Calculated properties

crystal, system, functional, remark, "common logarithm of the forward reaction rate coefficient (per second, from the adsorbed state) at 250 °C"
amorphous SiO2 with 4.1 OH/nm², "reaction Ru(tmm)(CO)3 → Ru(tmm)(CO)2* + CO (Ru(tmm)(CO)3 = tricarbonyl(trimethylenemethane)ruthenium) at a full inhibitor layer of CF3COOH (bound by CF3COOH + OH* → C2O2F3* + H2O; 3.4 per nm²), less one molecule per cell,, 1.45 nm² slab cell, gas phase at 10 Pa", transition-state theory on rev-vdW-DF2//r2SCAN+rVV10, not checked against measurements; an unconfirmed saddle; one patch of a glass that a learned potential made; the slab has a lower form; with estimated vibrations, -6.3